Simulation summary

melt-quenched amorphous In$_{0.72}$Zn$_{0.17}$Al$_{0.11}$O$_{1.42}$ by r2SCAN+rVV10 (remark: a learned potential made the glass) => high-frequency relative permittivity (ε$_{∞}$) 4.27, static dielectric constant κ 16.1
melt-quenched amorphous Si$_{0.89}$Na$_{0.11}$O$_{1.84}$ by r²SCAN (remark: a learned potential made the glass) => dielectric constant κ (static) 4.440
amorphous Sn68In17W15 oxide by r2SCAN with HSE06's shift (remark: a learned potential made the glass) => calculated Tauc optical gap 3.060 eV, refractive index n at λ = 633 nm 2.088
melt-quenched amorphous In$_{0.52}$Si$_{0.28}$W$_{0.2}$O$_{1.94}$ by r2SCAN+rVV10 (remark: a learned potential made the glass; this method failed its lab check; its conductivities tend to be low) => Allen–Feldman thermal conductivity κ$_{AF}$ at room temperature 0.573 W m-1 K-1, D$_{th}$ at room temperature 0.265 mm²/s